r2SCAN meta-GGA run on Sr2CoScPO3 [P4/nmm] finished: a* − b* = -5
r2SCAN meta-GGA run on Li2AgSn2 [I41/amd] finished: a* − b* = 19
DFT (PBEsol) run on Na₂Ag₂Sn [#166], wavelength: 633, thickness: 10 finished: a* − b* = 23
DFT (PBEsol) run on CaZn2Al2 [I4/mmm], wavelength: 633, thickness: 10 finished: a* − b* = -9